DFT results

## cubic Ag₃Ge in Pm3̄m, No. 221
DFT-PBEsol results
volume: 16.8 Å3/atom